{"compound": "zirconium titanium vanadium carbide Zr2TiVC4", "space_group": "R3m", "system": "W dopant on a vanadium site, 1 of 4 replaced", "method": "r2SCAN meta-GGA", "substitution energy E_sub [eV]": 0.47}
{"compound": "BaIr4Si4", "space_group": "I4/m", "method": "r2SCAN+SOC", "remark": "doubtful: it includes the strain energy of another functional's geometry", "formation energy [eV/atom]": -0.81}
{"compound": "Ag2Fe2Rh8AlGa3", "space_group": "I4/mmm", "method": "DFT (PBEsol)", "net magnetic moment μ [μB per atom]": 0.56}
{"compound": "intermetallic NbRuNiAl(110) slab", "space_group": "F-43m", "system": "8.6 Å thick film", "method": "DFT (PBEsol)", "electronic DOS in a window of about ±0.2 eV centered on the Fermi energy [states/eV per atom]": 0.764}
{"compound": "strontium aluminum telluride SrAl2Te4", "space_group": "P4/nbm", "method": "r2SCAN meta-GGA", "lattice parameter a [Å]": 8.386, "c-axis length [Å]": 6.736}
{"compound": "iridium phosphide IrP2", "space_group": "P2_1/c", "system": "(010) face, 11.6 Å thick film", "method": "DFT (PBEsol)", "CBM depth below vacuum [eV]": 5.10}
{"compound": "titanium platinum silicide Ti2PtSi2", "space_group": "P4/mbm", "system": "(100) face, 6.2 Å thick film", "method": "r2SCAN meta-GGA", "surface energy σ [J/m^2]": 2.09}
{"compound": "CaAg6Ga4", "space_group": "P-6m2", "system": "Pt substituting for Ag (10-fold site), 1 in 18", "method": "r2SCAN meta-GGA", "substitution energy E_sub [eV]": -1.33}
{"compound": "aluminum sulfide Al2S3", "space_group": "I4_1md", "system": "neutral S vacancy (2-fold site), supercell size: 40 atoms", "method": "RS-DDH", "theoretical maximum gap around the Fermi energy [eV]": 4.611, "theoretical highest occupied to lowest unoccupied eigenvalue gap [eV]": 4.611, "expt.": "undoped Al2S3 (P61): band gap = 4.1 eV"}
{"compound": "intermetallic Pd8AuSn6", "space_group": "R-3", "method": "HSE06 hybrid DFT", "theoretical band gap Eg [eV]": 0.00}
{"compound": "Pt3SeS3Te2", "space_group": "P3m1", "system": "neutral Te vacancy (site 2 of 2), supercell size: 36 atoms", "method": "SG4", "electronic DOS in a window of about ±0.4 eV centered on the Fermi energy [states/eV per atom]": 0.331}
{"compound": "intermetallic PtPdAg14", "space_group": "Amm2", "system": "neutral Ag vacancy (site 4 of 7), supercell size: 32 atoms", "method": "r2SCAN meta-GGA", "avg. 1NN radial relaxation around the defect (+ outward, − inward) [Å]": -0.030, "maximum displacement of a host atom from its unrelaxed position [Å]": 0.070}